## diamond cubic Si (Fd-3m), Sb_Si-Zn_Si complex, charge 0, spin 1/2, about Cs symmetry, nucleus: Si with 3 Si at 2.33 to 2.36 Å and 1 Zn at 2.40 Å, with the most spin, mean of 2 alike
r2SCAN on HSE06 geometries results
remark: probably depends on the cell's size
spin density integrated over the atom's Voronoi cell: 0.133 electrons